Computed values

C8H6O2 (P21/c) by r2SCAN+D3(BJ) (remark: without LO-TO splitting) -> highest optical phonon frequency at Γ 3280 cm-1
orthorhombic Al5As4Sb (Imm2), (001) in-plane biaxial strain of +3.6%, no out-of-plane cell relaxation by r2SCAN50 -> calculated min. direct gap 3.733 eV